Computed values

According to r2SCAN ΔSCF on r2SCAN+rVV10 geometries, a Hf atom (in C9H24HfN3; bonded to 3 N, and to 3 O of the surface) of the adsorbed product of the step O-H* + Hf(NEtMe)4 → O-Hf(NEtMe)3* + HNEtMe on hydroxylated m-ZrO2(-111) surface with terminal OH, bridging OH and H2O coverages of 2.3, 2.3 and 2.3 nm⁻² (surface concentration Γ = 0.75 nm⁻²) (remark: not checked against measurements; the product may have lower forms; less sure for a transition metal in a compound) has a hafnium 4f7/2 photoemission binding-energy shift ΔEb, referenced to Hf bound to 4 N in tetrakis(ethylmethylamino)hafnium gas of 0.36 eV, an initial-state Hf 4f7/2 binding-energy shift with respect to Hf bonded to 4 N in the gas-phase Hf(NEtMe)4 molecule of 1.21 eV and a final-state part of the Hf 4f7/2 CLS vs. Hf bonded to 4 N in gas-phase TEMAH of -0.85 eV.

At the r2SCAN molecular dynamics level, the recoil ejection of MoN from the surface of (110)-oriented molybdenum with 3.6 × 10¹⁴ nitrogen atoms/cm² added to its bare surface (collective kick of the MoN unit (shared ligands in) along the surface normal, outward, 10 Mo–Mo and 2 N–Mo bonds to the surface, Mo at −1.08 Å relative to the highest atom, 0.84 nm² cell, 0 K, one 10.93 eV trajectory) shows a potential energy change at 134.97 fs of 8.63 eV, a potential energy change at 199.18 fs of 8.51 eV and a potential energy change at 232.86 fs of 9.02 eV.